{"compound": "Al3Hf", "space_group": "I4/mmm", "system": "interstitial Al, D022 structure", "method": "PBEsol + defect scattering theory", "remark": "not checked against measurements; a host atom left its site as it relaxed; another form has nearly the same energy", "residual resistivity in the dilute limit (averaged over directions) [μΩ cm per at.%]": 5.63}
{"compound": "Nb", "space_group": "Im-3m", "system": "substitutional Al atom", "method": "LAK + defect scattering theory", "residual resistivity in the dilute limit [μΩ cm per at.%]": 5.20}
{"compound": "YSi", "space_group": "Cmcm", "system": "interstitial Cl atom", "method": "RPBE + defect scattering theory", "remark": "not checked against measurements", "residual resistivity in the dilute limit (averaged over directions) [μΩ cm per at.%]": 36.7}
{"compound": "VSi2", "space_group": "P6222", "system": "Cu on Si's site", "method": "r²SCAN + defect scattering theory", "remark": "not checked against measurements; only the initial slope, as a whole at.% may add far less", "residual resistivity in the dilute limit (averaged over directions) [μΩ cm per at.%]": 38.5, "residual resistivity in the dilute limit (along a) [μΩ cm per at.%]": 47.1, "residual resistivity in the dilute limit (along c) [μΩ cm per at.%]": 21.3}